Calculated properties

GaAl3P4 [P-43m], Ru on Al's site, an ordered alloy / DFT-r2SCAN / Bader charge of the Ru atom in charge state +1: 0.24 e / Bader charge of the Ru atom in charge state 0: 0.22 e / Bader charge of the Ru atom in charge state -2: 0.11 e
cubic Zn4SeS3 [P-43m, No. 215], substitutional Ru on the Zn site, an ordered alloy / DFT-r2SCAN (remark: this charge state isn't settled) / Bader charge of the Ru atom in charge state 0: 0.61 e